{"compound": "FeTa2F12", "space_group": "P-1", "method": "r²SCAN+U+rVV10", "remark": "without LO-TO splitting", "top optical phonon [cm⁻¹]": 734}
{"compound": "K3BiTe3", "space_group": "P213", "method": "r²SCAN+rVV10", "remark": "without LO-TO splitting", "top optical phonon [cm⁻¹]": 149}
{"compound": "NaSr3BiO6", "space_group": "R-3c", "method": "r²SCAN", "remark": "without LO-TO splitting", "top optical phonon [cm⁻¹]": 597}
{"compound": "HfVP", "space_group": "Pnma", "method": "r²SCAN", "remark": "without LO-TO splitting", "top optical phonon [cm⁻¹]": 408}
{"compound": "NdBi2O4Br", "space_group": "P4/mmm", "method": "r²SCAN", "remark": "without LO-TO splitting", "top optical phonon [cm⁻¹]": 524}
{"compound": "AgHfF5", "space_group": "Immm", "method": "r²SCAN", "remark": "has imaginary modes; without LO-TO splitting", "top optical phonon [cm⁻¹]": 616}
{"compound": "Ba2LuFeO6", "space_group": "Fm-3m", "method": "r²SCAN+U", "remark": "without LO-TO splitting", "top optical phonon [cm⁻¹]": 660}
{"compound": "MnZr(BO3)2", "space_group": "R-3", "method": "r²SCAN+U", "remark": "without LO-TO splitting", "top optical phonon [cm⁻¹]": 1231}